First-principles data

We ran HISS on the (11-20) surface of Nb4SnC2S in P-6m2 (4.9 Å film) and found that its computed bandgap energy is 0.00 eV.
When the neutral $\mathrm{Ga_{Mn}}$ defect in Ga$_2$MnPd$_3$ in P4/mmm, tetragonal (24 atoms per supercell) is calculated with r2SCAN meta-GGA, the DOS near E$_F$ (about ±0.4 eV) is 0.391 states/eV per atom, the spin polarisation in the vicinity of the Fermi level is -7.36 %, the net spin magnetisation per cell is 13.46 Bohr magnetons and the largest on-site spin moment is 4.308 Bohr magnetons.
We ran r2SCAN meta-GGA on the $\mathrm{Mn_{Co}}$ defect (site 2 of 4) in Co$_4$Ni$_3$Pt in R3m, rhombohedral (25% Mn substitution) and found that its DOS near E$_F$ (about ±0.4 eV) is 0.911 states/eV per atom, its spin polarisation in the vicinity of the Fermi level is -66.47 %, its net spin magnetisation per cell is 11.61 Bohr magnetons and its largest on-site spin moment is 3.548 Bohr magnetons.
When the neutral $\mathrm{v_{Al}}$ defect in Al$_2$Sc in Cmmm, orthorhombic (72-atom host supercell, Al-rich regime) is calculated with r2SCAN meta-GGA (remark: doubtful), the defect formation energy is 1.57 eV.
When a (1 0 0)-oriented Al$_4$As$_3$InSb$_2$ surface in Imm2, orthorhombic (8.4 Å thin film) is calculated with SCAN, the ionisation energy is 5.05 eV.
When the $\mathrm{Ir_{Mo}}$ defect in molybdenum mononitride in P3m1, trigonal (1 in every 18 substituted) is calculated with r2SCAN meta-GGA, the DOS near E$_F$ (about ±0.4 eV) is 0.487 states/eV per atom.
When Au$_3$Cu$_7$Ga$_4$ in P$\bar{1}$, triclinic is calculated with vdW-DF-cx, the DOS near E$_F$ (about ±0.4 eV) is 0.290 states/eV per atom.
We ran r2SCAN+D4 on a neutral F vacancy in Fr2LiAlF6 in P-3m1 (30-atom cell) and found that its net spin magnetisation per cell is 1 Bohr magnetons and its largest on-site spin moment is 0.058 Bohr magnetons.
When a (1 1 0)-oriented AgTi$_2$Zr$_3$ surface in P4/mmm, tetragonal (10.8 Å thin film) is calculated with WC (remark: doubtful: it includes the strain energy of another functional's geometry), the γ$_{surf}$ is 1.71 J m-2.
We ran SevenNet-0 (machine-learned potential) on the neutral $\mathrm{O_{i}}$ defect in Cd$_4$Mg$_2$S$_3$Se$_3$ in P3m1, trigonal (relative to the pure elements, supercell of 36 atoms) and found that its defect formation energy is -0.38 eV.
We ran PET-MAD-S 1.6 (machine-learned potential) on CaN$_8$Na$_3$Ta$_4$ in R$\bar{3}$m, rhombohedral and found that its Voigt–Reuss–Hill shear modulus is 116.6 GPa, its E$_{Hill}$ is 283.2 GPa, its single-crystal elastic constant C11 is 426.5 GPa, its single-crystal elastic constant C12 is 101.4 GPa, its single-crystal elastic constant C13 is 58.42 GPa and its single-crystal elastic constant C33 is 255.3 GPa.
We ran r2SCAN meta-GGA on a (3 1 1)-oriented L12 Pt$_3$Ti surface (4.7 Å thin film) and found that its DOS near E$_F$ (about ±0.2 eV) is 0.585 states/eV per atom.
We ran DD-r2SCANH on the $\mathrm{Ir_{Si}}$ defect in cubic perovskite strontium metasilicate (25% Ir substitution) and found that its net spin magnetisation per cell is 1 Bohr magnetons.
When the (100) surface of V5Ru2 in C2/m (13.9 Å film) is calculated with HISS, the DOS near E$_F$ (about ±0.2 eV) is 0.506 states/eV per atom.
When a (11$\bar{2}$0)-oriented CMo$_2$Si surface in P$\bar{6}$m2, hexagonal (4.4 Å thin film) is calculated with HSE06 hybrid DFT, the vacuum work function is 4.22 eV.
When a (0 0 1)-oriented rock-salt indium monoselenide surface (8.7 Å thin film) is calculated with r2SCAN meta-GGA, the avg. NN distance r$_{NN}$ is 2.922 angstrom, the film thickness (nucleus to nucleus) is 6.081 angstrom and the min. internuclear distance is 2.910 angstrom.
When FrRbK2Br4 in P2/m is calculated with LAK (remark: doubtful: it includes the strain energy of another functional's geometry), the E$_{form}$ is -2.09 eV per atom.
When Ni3Fe in P4/nmm is calculated with r2SCAN meta-GGA, the DOS near E$_F$ (about ±0.4 eV) is 1.002 states/eV per atom, the spin polarisation in the vicinity of the Fermi level is -70.66 % and the largest on-site spin moment is 2.884 Bohr magnetons. In the lab, Ni3Fe (Cu3Au type, Pm-3m) shows an ordered moment of 2.99 μB (for Fe, ordered state).
When vanadium substituting for Ni in ilmenite nickel titanium oxide (1 in every 8 substituted) is calculated with BEEF-vdW (remark: doubtful: it includes the strain energy of another functional's geometry), the substitutional energy is -2.60 eV.
When the $\mathrm{Al_{Si}}$ defect (next to 1 Si and 3 Sn) in ordered Sn$_{0.6}$Si$_{0.4}$ in Cm, monoclinic (1 in every 12 substituted) is calculated with GGA-PBEsol, the DOS near E$_F$ (about ±0.4 eV) is 0.153 states/eV per atom.
We ran r2SCAN meta-GGA on the $\mathrm{Ag_{V}}$ defect in cubic hafnium pyrovanadate in Pa$\bar{3}$, cubic (1 in every 8 substituted) and found that its net spin magnetisation per cell is 2 Bohr magnetons and its largest on-site spin moment is 0.824 Bohr magnetons.
We ran MS0 on 21R-silicon carbide in R3m, rhombohedral and found that its computed largest gap near E$_F$ is 2.367 eV and its computed energy separation between the highest filled and lowest empty states is 2.367 eV. Experiment gives SiC (R3m) a band gap of 2.86 eV (21R, exciton energy gap, at 4.2 or 6 K).
When a (1 0 0)-oriented Ca$_2$O$_4$Pt surface in Pbam, orthorhombic (8.6 Å thin film) is calculated with MACE-MPA-0+D3(BJ) (machine-learned potential), the γ$_{surf}$ is 2.03 J m-2.
We ran HSE06 hybrid DFT on the $\mathrm{Re_{Zr}}$ defect in zirconium vanadate in Pa$\bar{3}$, cubic (1 in every 4 substituted) (remark: doubtful) and found that its substitutional energy is 7.91 eV.
When the $\mathrm{Nb_{Mg}}$ defect in calcium titanate-type magnesium aluminum oxide (1 in every 10 substituted) is calculated with HSE06 hybrid DFT, the a is 2.784 angstrom, the lattice constant b is 9.206 angstrom, the lattice constant c is 9.377 angstrom, the doped-site bond distance d$_{avg}$, averaged over the 6 nearest neighbours is 2.228 angstrom and the per-atom volume change ΔV/V$_0$ is 1.146 %.
We ran r2SCAN+D3(BJ)-ATM on As$_2$CuMg$_2$O$_8$ in P$\bar{1}$, triclinic and found that its net magnetic moment μ is 0.08 μB per atom.
We ran HISS on a (11-20) film of TiV2C2 (about 7 Å thick (on the ordered crystal's own axes)) and found that its computed bandgap energy is 0.00 eV.
When a sheet of HfTaS2Se2 in Cm (1 layer) is calculated with rVV10, the E$_{form}$ is -1.08 eV per atom.
We ran SCAN+rVV10 on the $\mathrm{As_{Se}}$ defect in Hg$_3$MgSe$_2$Te$_2$ in Cmm2, orthorhombic (1 in every 8 substituted) (remark: doubtful: it includes the strain energy of another functional's geometry) and found that its substitutional energy is 1.29 eV.
When the $\mathrm{Cr_{Cd}}$ defect in wurtzite cadmium selenide in P6$_3$mc, hexagonal (1 in every 18 substituted) is calculated with PBEsol+DMFT, the long-time d-shell moment in the paramagnet (maximum over sites) is 3.960 Bohr magnetons and the largest instantaneous d-shell magnetic moment is 4.031 Bohr magnetons.
We ran r2SCAN+SOC on the neutral $\mathrm{Hf_{Ti}}$ defect (next to 4 S and 2 Se) in a sheet of Hf$_3$S$_4$Se$_6$Ti$_2$ (relative to the pure elements, supercell of 30 atoms) (remark: doubtful: it includes the strain energy of another functional's geometry) and found that its defect formation energy is -0.90 eV.
We ran GGA-PBEsol on a (110) surface slab of ordered W$_{0.4}$Mo$_{0.6}$ (roughly 9 Å in thickness, outermost Mo sites occupied by Nb) and found that its vacuum work function is 4.71 eV.